Simulation summary

Q: What does DFT (PBEsol) give for orthorhombic CoMnY (Imma, orthorhombic) ((001)-plane biaxial strain: +2%)?
A: The longest Co–neighbour distance in the first coordination sphere is 3.034 Å and the lattice strain perpendicular to the (001) planes is -2.017 %.

Task: estimate the DFT-LDA result for tetragonal ScMg₂PO₂ (I4/mmm, tetragonal) (under an applied pressure of 16 GPa).
Answer: mean density of states in a window of roughly ±0.2 eV centred on EF 0.019 states/eV per atom

Q: What does PET-OMat-S (machine-learned potential) give for trigonal InY₂N₃ (P3̄m1, trigonal)?
A: The minimum optical phonon frequency ω_min at the Γ point (imaginary modes negative) is 93.78 cm-1.

Q: What does DFT (PBE) give for hexagonal V₂CO (P6̄m2, hexagonal)?
A: The D_calc is 5.989 g/cc, the avg. NN distance rNN is 2.083 Å, the a is 2.764 Å, the unit cell dimension c is 5.442 Å and the V-site bond length averaged over the 6 nearest neighbours is 2.098 Å.

Task: estimate the DFT (PBEsol) result for a two-dimensional crystal of FeMnTe₂ (uniaxial strain εyy = -1%, y in-plane and ⊥ shortest lattice vector).
Answer: electron work function 4.40 eV

Task: estimate the DFT (PBEsol) result for trigonal PtOTe (P3m1, trigonal).
Answer: cell volume per atom 16.0 Å³ per atom

Task: estimate the DFT-LDA result for hexagonal AlW (P6̄m2, hexagonal).
Answer: mean density of states in a window of roughly ±0.2 eV centred on EF 0.621 states/eV per atom and mean carrier speed at the Fermi energy 6.219 10⁵ m/s

Q: What does MACE-MPA-0 (machine-learned potential) give for orthorhombic AlYN₂ (Pmmn, orthorhombic)?
A: The minimum optical phonon frequency ω_min at the Γ point (imaginary modes negative) is -314.8 cm-1.

Task: estimate the r2SCAN meta-GGA result for KYHf2Se6 (Amm2) (remark: doubtful: it includes the strain energy of another functional's geometry).
Answer: formation energy from the elements -1.48 eV/atom

Task: estimate the DFT (PBE) result for rhombohedral ZnAu₄ (R3̄m, rhombohedral) ((0001)-plane biaxial strain: +2.4%).
Answer: a 2.999 Å, unit cell dimension c 33.87 Å, D_calc 16.11 g/cc, avg. NN distance rNN 2.793 Å, distance from zinc to the closest atom in its first coordination shell 2.709 Å and longest Zn–neighbour distance in the first coordination sphere 2.999 Å

Q: What does PBE0@PBE give for monoclinic sodium carbonate (C2/m, monoclinic) ((001) plane strained biaxially by +1.5%, remaining dimensions unchanged)?
A: The calculated band-gap energy is 6.34 eV.

Task: estimate the rSCAN result for CdI2-type magnesium iodide (under +1.12% shear between [11̄00] and [112̄0]).
Answer: calculated band-gap energy 3.99 eV